{"formula": "PbTaS2", "sg": "P63/mmc, no. 194", "xc": "r2SCAN+rVV10", "volume [Å³/atom]": 21.6}
{"formula": "Sc2VON2", "sg": "P3m1, no. 156", "xc": "r²SCAN", "remark": "the magnetic order is undecided", "largest atomic moment [μB]": 1.78, "magnetisation [T]": 0.00}
{"formula": "NbFe2AlC2", "sg": "P63/mmc, no. 194", "case": "double counting: fixed, bands: pbesol, kelvin: 600", "xc": "PBEsol+DMFT at 600 K with a fixed double counting", "magnetic ions' share of the states at the poorer edge of the gap by DMFT, taken as 0 if there is no gap or a wide band sets it [%]": 0.00}
{"formula": "NaIn2Bi", "sg": "I4/mmm, no. 139", "xc": "r2SCAN+rVV10", "density [g/cm³]": 7.18, "energy above competing phases [meV/atom]": 57, "cohesive energy [eV/atom]": 2.40, "states at Fermi level [per eV per atom]": 0.35}